[PBE] Cr2MoCN2 (Amm2): calculated bandgap energy = 0.00 eV